Calculated properties

rev-vdW-DF2 predicts that the elementary step AlCl2F* → AlCl2* + F* on D0₂₃-type ZrAl3(110) with Al termination has an aluminum-fluorine distance in the activated complex (bond being broken) of 3.19 Å, a magnitude of the TS imaginary frequency with the slab atoms held fixed of 75 cm-1, a q_Bader(ads) at the TS of -1.57 e and a ZPE difference between transition state and initial state of -0.02 eV.